Simulation summary

titanium aluminum nitride (Ti$_{2}$AlN) [P6$_{3}$/mmc], vacancy-mediated antimony diffusion, replacing aluminum, with an aluminum-site vacancy as its partner; PBEsol on r2SCAN geometries (remark: not checked against measurements); vacancy–solute binding energy, positive for attraction 0.40 eV